Computed values

crystal  space group  system  functional  electron affinity [eV]
Sc2Se3  #164  two-dimensional crystal, 2-layer  DFT (LDA)  5.11